CuLiO$_{2}$ (Cmcm) by DFT-PBEsol -> density 4.078 g/cm³, mean distance to the nearest neighbour 1.875 Å, lattice constant a 3.190 Å, lattice constant b 10.04 Å, lattice constant c 5.215 Å, shortest distance from Cu to another atom 1.812 Å
KLiTaNbO6 (R3) by DFT (LDA) -> density 5.821 g/cm³, mean distance to the nearest neighbour 1.996 Å, lattice constant a 5.460 Å, lattice constant c 13.78 Å, mean distance from the K site to its 6 nearest neighbours 2.646 Å
FeLaO$_{6}$Ti$_{2}$ (I$\bar{4}$2m) by DFT-PBEsol -> density 5.825 g/cm³, mean distance to the nearest neighbour 2.034 Å, lattice constant a 5.336 Å, lattice constant c 7.739 Å, mean distance from the Ti site to its 6 nearest neighbours 1.960 Å
GaInNi$_{4}$Zn$_{2}$ (Pmmm) by DFT-PBEsol -> density 9.142 g/cm³, mean distance to the nearest neighbour 2.494 Å, lattice constant a 2.905 Å, lattice constant b 5.533 Å, lattice constant c 6.216 Å, mean distance from the Zn site to its 8 nearest neighbours 2.521 Å
HfNOSn (R3m) by DFT-PBEsol -> density 8.679 g/cm³, mean distance to the nearest neighbour 2.259 Å, lattice constant a 3.204 Å, lattice constant c 21.12 Å, mean distance from the Sn site to its 3 nearest neighbours 2.664 Å
hydrogen chloride (I4mm) by r2SCAN+D3(BJ) -> density 1.583 g/cm³, mean distance to the nearest neighbour 1.283 Å, shortest distance from Cl to its first shell of neighbours 1.283 Å, longest distance from Cl to its first shell of neighbours 1.283 Å [observed: HCl (cubic, Fm-3m): density = 1.48 g/cm³ (98.36 K)]
Hf3Zn (Pmm2) by DFT-PBEsol -> density 12.70 g/cm³, mean distance to the nearest neighbour 2.964 Å, lattice constant a 3.030 Å, lattice constant b 4.964 Å, lattice constant c 5.222 Å, mean distance from the Hf site to its 12 nearest neighbours 3.030 Å
CdMg3O4 (P3m1) by DFT-PBE -> density 3.885 g/cm³, mean distance to the nearest neighbour 2.011 Å, lattice constant a 3.365 Å, lattice constant c 10.87 Å, mean distance from the Mg site to its 4 nearest neighbours 2.013 Å
niobium dioxide (C2/m) by DFT-PBE -> density 5.023 g/cm³, mean distance to the nearest neighbour 1.938 Å, lattice constant a 13.27 Å, lattice constant b 3.887 Å, lattice constant c 6.872 Å, β of the conventional cell 111.3 ° [observed: NbO2 (I41/a): density = 5.9 g/cm³ (single crystal, 293 K)]
B$_{3}$GaN$_{3}$P (Pmm2) by PBE+D3(BJ) -> density 3.078 g/cm³, mean distance to the nearest neighbour 1.553 Å, lattice constant a 2.808 Å, lattice constant b 6.673 Å, lattice constant c 5.043 Å, mean distance from the Ga site to its 3 nearest neighbours 1.806 Å
cubic perovskite BaFeO$_{3}$, AFM stacking of FM (111) layers by DFT-PBEsol -> density 6.679 g/cm³, mean distance to the nearest neighbour 2.119 Å [observed: BaFeO3 (perovskite type): density = 6.303 g/cm³ (X-ray cell volume)]
AgCdO$_{4}$P (Cmcm) by DFT-PBEsol -> density 6.048 g/cm³, mean distance to the nearest neighbour 1.757 Å, lattice constant a 5.567 Å, lattice constant b 9.044 Å, lattice constant c 6.876 Å, mean distance from the Cd site to its 6 nearest neighbours 2.315 Å